Calculated properties

Formula  Case  Functional  Remark  Result
free-standing TiO2 in the rutile structure (P42/mnm, (110) slab, thickness = 6 cation layers)  2×1 surface cell, unpassivated surfaces, 1 La_Ti and 1 F_O co-doping per 38 Å² supercell, dopants in the first (outermost) cation layer  r2SCAN on r2SCAN+rVV10 geometries  not checked against measurements  solution energy (taking up hexagonal La2O3 and HF and giving off rutile TiO2 and H2O) -0.587 eV per La; change in vacuum-level offset upon doping (face nearer the dopants minus far face) -2.64 eV
a free-standing (001) film of 6 cation layers cut from monoclinic (P21/c) ZrO2  2×1 cell, bare, doped with 1 La for Zr and 1 interstitial H per 54 Å² cell, dopants in the outermost cation layer  r2SCAN on r2SCAN+rVV10 geometries  not checked against measurements  E_sol (from H2O and hexagonal La2O3, releasing m-ZrO2) -1.903 eV per La; change in vacuum-level offset upon doping (face nearer the dopants minus far face) -1.06 eV
a free-standing (111) film of 6 cation layers cut from cubic (fluorite, Fm-3m) CeO2  1×2 cell, bare, doped with 2 La for Ce and 1 O vacancy per 102 Å² cell, dopants in the middle layers  one-shot HSE06 on r2SCAN+rVV10 orbitals and geometries  not checked against measurements  solution energy (taking up hexagonal La2O3 and giving off fluorite CeO2) 0.109 eV per La
a free-standing (-111) film of 6 cation layers cut from monoclinic (P21/c) Hf0.5Zr0.5O2  Hf and Zr in alternate planes, 2×1 cell, bare, doped with 2 La for Hf and 1 O vacancy per 88 Å² cell, dopants in the outermost cation layer  LDA on r2SCAN+rVV10 geometries  not checked against measurements  dopant solution energy (source: hexagonal La2O3, sink: monoclinic HfO2) -0.837 eV per La; change in vacuum-level offset upon doping (face nearer the dopants minus far face) -0.80 eV